Crystal & Space group & Method & Result \\
\hline
Ba3Sn2 & P43212, #96 & r2SCAN & rms displacement of Ba along c at 298 K 0.126 Å; r.m.s. amplitude of thermal vibration of Ba transverse to the c-axis at T = 298 K 0.133 Å; rms displacement of Sn along c at 298 K 0.112 Å; r.m.s. amplitude of thermal vibration of Sn transverse to the c-axis at T = 298 K 0.118 Å \\
Rb2FeF5 & Pnma, #62 & r²SCAN+U & √⟨u_a²⟩ of Rb at 298 K 0.135 Å; u_rms(Rb) along b at 298 K 0.123 Å; rms displacement of Rb along c at 298 K 0.132 Å; √⟨u_a²⟩ of Fe at 298 K 0.097 Å; u_rms(Fe) along b at 298 K 0.090 Å; rms displacement of Fe along c at 298 K 0.095 Å \\